| Formula | Symmetry | Theory | Result |
|---|---|---|---|
| Pt3Pd4Ti | Immm, No. 71 | r2SCAN meta-GGA | titanium 3d occupation number per atom 2.7; normalized first moment of the occupied Ti 3d projected density of states about E_F -2.99 eV; palladium 4d occupation number per atom 9.3; normalized first moment of the occupied Pd 4d projected density of states about E_F -2.78 eV; platinum 5d occupation number per atom 8.9; normalized first moment of the occupied Pt 5d projected density of states about E_F -3.52 eV |
| TlBrCl4 | C2/c, No. 15 | r2SCAN+rVV10 | electron effective mass along b 1.2 m_0; effective electron mass along c* 1.2 m_0; m_e* along a 1.9 m_0 |
| InPd2Si | P21/c, No. 14 | r2SCAN meta-GGA | orbital-resolved DOS at E_F for Pd 4d (eV⁻¹ per Pd atom) 0.15; orbital-resolved DOS at E_F for In 5s (eV⁻¹ per In atom) 0.053; orbital-resolved DOS at E_F for In 5p (eV⁻¹ per In atom) 0.22; orbital-resolved DOS at E_F for Si 3p (eV⁻¹ per Si atom) 0.24 |
| GaCo8Mn4Si3 | R-3m, No. 166 | r2SCAN meta-GGA | manganese 3d occupation number per atom 5.8; normalized first moment of the occupied Mn 3d projected density of states about E_F -2.40 eV; cobalt 3d occupation number per atom 8.0; normalized first moment of the occupied Co 3d projected density of states about E_F -2.04 eV; gallium 4s occupation number per atom 1.2; normalized first moment of the occupied Ga 4s projected density of states about E_F -7.74 eV |